H in an interstitial position in Re (space group P6₃/mmc) (ground-state configuration, H adjacent to 6 Re) was studied in r²SCAN, where its shortest H-Re interatomic distance equals 1.99 Å and its distance between the H atom and the closest Re site of the perfect lattice equals 1.95 Å.